Simulation summary

| Compound | Space group | System | Functional | Result |
|---|---|---|---|---|
| Na₂O₂Br | C2/c | - | r2SCAN+rVV10 | E_form -1.25 eV atom⁻¹ |
| BiCuTe2 | Pnma | (013) surface | r2SCAN+rVV10 | surface energy γ 0.40 J m⁻² |
| indium gallium zinc oxide | R3m | - | r2SCAN's bands fitted to HSE06's (with spin-orbit coupling) | HSE06 band gap of the underlying bands, including spin–orbit coupling 3.00 eV |
| sodium gallate | R3̄m | - | r2SCANh | total (electronic + ionic) dielectric constant 9.8 |
| Bi2In4S9 | P-3c1 | - | DFT (r2SCAN) | κ_ph,a (300 K, r2SCAN BTE) 1.47 W m-1 K-1; phonon thermal conductivity along b at room temperature from r²SCAN Boltzmann transport calculations 1.47 W m-1 K-1; lattice thermal conductivity along [001] at room temperature obtained by solving the BTE with r2SCAN force constants 2.01 W m-1 K-1; phonon MFP at 50% of cumulative κ_L at room temperature from the Boltzmann transport equation with r2SCAN 36.3 nm; directionally averaged lattice thermal conductivity κ_l at room temperature for a monoisotopic composition (Peierls–Boltzmann equation, r2SCAN) 1.66 W m-1 K-1; 4ph scattering rate Γ_4ph normalised by the total rate for heat-carrying modes at room temperature (BTE with r2SCAN force constants) 7.9 % |
| MgHfO3 | R-3 | wavelength: 589 | HSE06 with independent particles | optical absorption coefficient at 589 nm (HSE06 bands) 0 per μm; HSE06 high-frequency dielectric constant in the independent-particle approximation 3.49; constringence from HSE06 hybrid-functional bands 52.8 |
| Mg3Ag4 | I4/mmm | (110) surface | DFT (r2SCAN) | surface energy γ 0.94 J m⁻² |
| BiAl₂P | I4̄2d | - | Boltzmann equation in r2SCAN+rVV10 | coherence fraction κ_C/(κ_P + κ_C) at room temperature from r2SCAN BTE calculations 0.43 %; ratio of maximum to minimum directional lattice thermal conductivity at room temperature from the Boltzmann transport equation with the r2SCAN functional 1.18; r2SCAN BTE phonon thermal conductivity κ_ph in the direction of poorest heat conduction at room temperature 20.39 W m-1 K-1; mean phonon Γ/ω at room temperature (r2SCAN BTE) 0.55 %; direction-averaged lattice contribution to the thermal conductivity at room temperature from Boltzmann transport theory at the r2SCAN level 22.88 W m-1 K-1 |
| Ti₄CN | Imma | start: r²SCAN | G0W0@r2SCAN | G0W0 electron lifetime at 2 eV 4.1 fs; G0W0 electron inelastic mean free path at 2 eV 0.8 nm; G0W0 quasiparticle lifetime of holes 2 eV below the Fermi level 2.8 fs; hole IMFP at 2 eV (G0W0) 0.5 nm; G0W0 electron inelastic mean free path at 5 eV 0.2 nm |
| RuZr₆O | R3̄ | - | DFT (r2SCAN) | width of the energy window where the principal components of Re ε differ in sign 0.00 eV; C* 2; CIE 1976 lightness (L*) 80; color coordinate a* 0.00; CIELAB yellow-blue coordinate b* 2; plasma energy (minimum over polarisation directions) 2.70 eV |
| In₂Zn₃S₆ | R3 | - | r2SCAN+rVV10 | E_form -0.85 eV atom⁻¹ |
| Ca₂PCl | R3̄m | - | r2SCAN+rVV10 | E_form -1.96 eV atom⁻¹ |